Calculated properties

With r2SCAN, we obtain for a Ga atom (bonded to 4 O; 3.24 Å from the defect) at an O vacancy holding two H (charge 0; as two H on metals; the missing O was bonded to 2 In and 1 Ga; nearest metals Ga at 1.8 Å, In at 2.3 Å, In at 2.4 Å, Ga at 3.2 Å and Ga at 3.4 Å) in low-density a-InGaZnO₄ (ρ = 5.24 g/cm³) (remark: such values missed their lab check; a learned potential made the glass) a ⁷¹Ga C_Q of -15.8 MHz and a quadrupole asymmetry parameter η of 0.59.